Calculated properties

FeSSe (space group P2<sub>1</sub>3) was studied in PET-OMat-S (machine-learned potential), where its lowest optical phonon at the zone centre (negative if imaginary) equals 155.2 cm⁻¹.
CrN<sub>6</sub>Ti<sub>5</sub> (space group C2/m) was studied in PBEsol (remark: not the ground state), where its lowest optical phonon at the zone centre (negative if imaginary) equals 155.9 cm⁻¹.